DFT results

Calculations on Ga<sub>4</sub>PAs<sub>2</sub>Sb (space group R3m) with HSE06+D3(BJ) yield a theoretical bandgap of 0.4 eV.
Calculations on T′-La2CuO4 (space group I4/mmm) (-2.25% biaxial strain in the (100) plane, other dimensions held) with HISS yield a mean density of states in a window of roughly ±0.2 eV centred on E<sub>F</sub> of 0.080 states/eV per atom, a strain energy of 15.15 meV per atom and a mean in-plane normal stress in the tension-positive convention of -8.011 GPa.
Calculations on LaSeO<sub>3</sub>Cl (space group P2<sub>1</sub>/m) with r2SCAN+D3(BJ)-ATM yield a mean atomic volume of 23 Å^3/atom.
Calculations on Hf<sub>3</sub>Pd<sub>3</sub>CuAu<sub>2</sub>In<sub>3</sub> (space group Imm2) with DFT-r2SCAN yield a mean Au–neighbor distance (8 nearest neighbors) of 2.874 angstrom.
Calculations on monoclinic V<sub>6</sub>C<sub>5</sub> (space group C2/m) with DFT-PBEsol yield a Debye temperature from elastic constants of 886.5 K.
Calculations on Ge<sub>3</sub>Sn (space group P-4m2) with DFT-r2SCAN yield a mean density of states in a window of roughly ±0.2 eV centred on E<sub>F</sub> of 0.032 states/eV per atom.
With DFT-PBEsol, we obtain for La<sub>2</sub>NiPdMn<sub>2</sub>Ge<sub>4</sub> (space group C222) a compression modulus of 107 GPa.
With DFT-PBEsol, we obtain for SiN<sub>2</sub> (space group Pa-3) (ε<sub>biax</sub> = -2.4% in the (001) plane) a static ε<sub>r</sub> of 11.
Calculations on diyttrium tritelluride (space group R-3c) with PET-MAD-S 1.6 (machine-learned potential) yield a formation energy from the elements of -1.7 eV atom⁻¹.
With DFT (LDA), we obtain for Mo<sub>4</sub>Ir<sub>3</sub>Rh (space group I4/mmm) (remark: doubtful: it includes the strain energy of another functional's geometry) an energy relative to the composition-weighted average of MoIr and MoRh in their P4/mmm forms of -2.039 meV per atom.
Calculations on Ir<sub>4</sub>In<sub>4</sub>AlB (space group C2/m) with vdW-DF-cx yield a theoretical bandgap of 0.0 eV.
With PET-OMat-S (machine-learned potential), we obtain for Mg<sub>3</sub>Sc<sub>4</sub>Hf (space group P4/mmm) a frequency of the lowest Γ-point optical mode (negative values denote imaginary frequencies) of 58.83 cm-1.
Calculations on Sr3Sc2O6 (space group I4/mmm) (+2.4% biaxial strain in the (001) plane) with SevenNet-l3i5 (machine-learned potential) yield a strain energy of 10.87 meV per atom and a mean in-plane normal stress in the tension-positive convention of 4.576 GPa.
Calculations on nickel trialuminide (space group P-1) with DFT-r2SCAN yield a mean atomic volume of 14 Å^3/atom.
Calculations on CaGe<sub>2</sub>Si<sub>2</sub> (space group P6<sub>3</sub>/mmc) with PET-OMAD-S (machine-learned potential) yield a formation energy from the elements of -0.2 eV atom⁻¹.
With vdW-DF2, we obtain for Sr<sub>2</sub>SeI<sub>2</sub> (space group P-3m1) (constrained to the Sr<sub>2</sub>TeI<sub>2</sub> lattice) a frequency of the lowest Γ-point optical mode (negative values denote imaginary frequencies) of 37.85 cm-1.
With DFT-PBEsol, we obtain for NbFe<sub>2</sub>Ni (space group P4/mmm) (at 2.5 GPa) a mean density of states in a window of roughly ±0.2 eV centred on E<sub>F</sub> of 0.838 states/eV per atom, an average electron speed at the Fermi level of 3.105 10⁵ m/s, a spin polarization near E<sub>F</sub> of -37.55 % and a largest atomic spin magnetic moment of 1.484 μ_B.
With DFT-PBEsol, we obtain for HfZnNiAl (space group P63mc) a ρ(300 K) of 49 μΩ-cm.
Calculations on MgGa<sub>2</sub>TiO<sub>6</sub> (space group R3) with DFT-PBEsol yield a theoretical min. direct gap of 3.473 eV.
With PET-OMat-S (machine-learned potential), we obtain for KLiPdCl<sub>6</sub> (space group P312) a single-crystal elastic constant C44 of 6.37 GPa, a Poisson's ratio ν<sub>H</sub> in the Hill approximation of 0.296, a polycrystalline longitudinal sound velocity of 3.070 km s⁻¹, an aggregate shear-wave velocity V<sub>S</sub> of 1.654 km s⁻¹ and a Debye temperature from elastic constants of 181.4 K.
With DFT-HSE06, we obtain for PdAuPtSn2 (space group P3m1) (on the lattice of PdAuNiSn2) a mean density of states in a window of roughly ±0.2 eV centred on E<sub>F</sub> of 0.277 states/eV per atom.
Calculations on CeSnO<sub>4</sub> (space group P4/mmm) (ε<sub>biax</sub> = -4.5% in the (001) plane) with rVV10+U+SOC yield a theoretical min. direct gap of 0.868 eV.
With DFT-HSE06, we obtain for Ba2PtCuSb2 (space group P-6m2) (remark: without LO-TO splitting) an ω<sub>max</sub>(Γ) of 182 cm-1.
With DFT-r2SCAN, we obtain for Mg<sub>3</sub>Sc<sub>4</sub>Rh (space group P4/mmm) a theoretical density of 3.403 g/cm3, an average nearest-neighbour interatomic distance of 3.014 angstrom, a cell parameter a of 3.290 angstrom, a cell length c of 16.03 angstrom and a Rh-site bond length averaged over the 8 nearest neighbours of 2.793 angstrom.
With PET-OMAD-S (machine-learned potential), we obtain for LaGaSe2 (space group P21) a formation energy from the elements of -1.3 eV atom⁻¹.
Calculations on Sn<sub>2</sub>SSe<sub>2</sub>Te (space group P3m1) with HSE06+D3(BJ) yield a mean atomic volume of 25 Å^3/atom.
Calculations on ZrVSn (space group P4/nmm) with DFT-HSE06 yield a mean atomic volume of 19 Å^3/atom.
With DFT-r2SCAN, we obtain for LaAlOTe2 (space group Pca21) a formation energy from the elements of -1.9 eV atom⁻¹.
With MACE-MPA-0 (machine-learned potential), we obtain for Cu<sub>2</sub>MgSnSSe<sub>3</sub> (space group Cm) (constrained to the Cu<sub>2</sub>CdSnSSe<sub>3</sub> lattice) (remark: without LO-TO splitting) an ω<sub>max</sub>(Γ) of 280 cm-1.
Calculations on LaYGaZn (space group F-43m) (constrained to the LaYGaAl lattice) with DFT-HSE06 yield a mean density of states in a window of roughly ±0.2 eV centred on E<sub>F</sub> of 0.536 states/eV per atom and an average electron speed at the Fermi level of 4.293 10⁵ m/s.
With DFT-r2SCAN, we obtain for barium fluosilicate (space group R-3m) a static ε<sub>r</sub> of 7.
Calculations on CaLuS<sub>2</sub> (space group P4/mmm) with DFT-HSE06 yield a mean density of states in a window of roughly ±0.2 eV centred on E<sub>F</sub> of 0.234 states/eV per atom and an average electron speed at the Fermi level of 9.588 10⁵ m/s.